Computed values

When Zr2Ir (I4/mmm) is calculated with PBEsol, the lowest optical phonon at the zone centre (negative if imaginary) is 124.7 cm⁻¹, the resistivity from phonons at 300 K (in the basal plane) is 33.04 μΩ cm, the resistivity from phonons at 300 K (along c) is 32.15 μΩ cm and the electrons' mean free path at 300 K is 4.637 nm.
When As3Se2 (R-3m) is calculated with HSE06 (remark: doubtful: it relaxed to a cell whose proportions differ from the given one's by over 8%), the calculated band gap is 0.0 eV. Measurements on As3Se2 (amorphous) find an optical gap of 1.85 eV (film, unimplanted, optical absorption).
We ran LDA on Pd2Cd5Au (Cmmm) (remark: without LO-TO splitting) and found that its top optical phonon is 193 cm⁻¹.
We ran r2SCAN on K2SnHfSe4 (P2/m) and found that its volume is 28 Å³ per atom.
We ran PBEsol on InSb2O4Br (P4/mmm) and found that its volume is 15 Å³ per atom.
When LiAlS2 (P-4m2) is calculated with TM, the volume is 19 Å³ per atom.
We ran PET-OMat-S (machine-learned potential) on CdSnO3 (R-3c) and found that its volume is 13 Å³ per atom.
When Ba2Ca2SiGeS8 (Pm) is calculated with PBEsol, the mean electronic relative permittivity is 5.280 and the long-wavelength refractive index (mean over directions) is 2.298.
When ordered MoGe0.4Si0.6 (P4/mmm) is calculated with PET-OMAD-S (machine-learned potential), the energy of formation is -0.1 eV per atom.
We ran PBEsol+SOC on Mg2Co3Ga (R-3m) (+1% (0001) biaxial strain) and found that its net moment is 0.6 μB per atom.
We ran PBEsol on hexagonal InGaO3 (-2.25% strain along the [11-20] axis, no transverse cell relaxation) and found that its static permittivity is 12.
We ran HSE06 on Be2Si2AsP3 (C2) (remark: doubtful: it includes the strain energy of another functional's geometry) and found that its energy of mixing from BeSiP2 and BeSiAs2 in the I-42d structure is 4.645 meV/atom.
When MgHf3N4 (Pm-3m) (sheared by +2.4% between the [001] and [110] axes) is calculated with PBEsol (remark: without LO-TO splitting), the top optical phonon is 547 cm⁻¹.
We ran PBEsol on ordered Sn0.25Si0.75 (P-3m1) and found that its volume is 23 Å³ per atom.
We ran HSE06 on Al2NP (R3m) (pressurized to 7.5 GPa) and found that its calculated band gap is 0.3 eV.
When BaTiNb2O8 (P-3m1) (+3% strain applied along the [11-20] axis) is calculated with DD-r²SCANH, the calculated smallest direct gap is 5.647 eV.
We ran r2SCAN on La2GaSi (Pmc21) and found that its volume is 27 Å³ per atom.
We ran r2SCAN on CrSnO2 (P63/mmc) (-0.75% (11-20) biaxial strain) and found that its net moment is 0.7 μB per atom.
We ran r²SCAN+SOC on Zr2PdCu3Al2 (P3m1) and found that its volume is 16 Å³ per atom.
When ordered ZnSe0.75Te0.25 (Cm) is calculated with r2SCAN, the static permittivity is 10.
We ran PBEsol on Li2RhSb (F-43m) and found that its density of states within about 0.2 eV of the Fermi level is 0.458 states/eV per atom, its mean Fermi velocity is 6.853 10⁵ m/s, its Drude plasma energy (mean over directions) is 6.321 eV and its resistivity times mean free path, ρλ (mean over directions) is 8.871 10⁻¹⁶ Ω m².
We ran SevenNet-l3i5 (machine-learned potential) on Hf2VCN2 (Imm2) (remark: not the ground state; without LO-TO splitting) and found that its top optical phonon is 588 cm⁻¹.
We ran WC on ScPS2Se2 (C2) and found that its mean electron mass is 0.81 electron masses.
We ran LDA on Ag2Cu3 (R-3m) and found that its density of states within about 0.2 eV of the Fermi level is 0.266 states/eV per atom.